Simulation summary

Formula & Space group & System & Method & Remark & Volume per atom [Å³/atom] \\
\hline
ScBi$_{2}$FeO$_{6}$ (scandium bismuth iron oxide) & R3 & (0001)-plane biaxial strain: +2.25% & PET-OMat-S (machine-learned potential) & not the ground state & 13.9 \\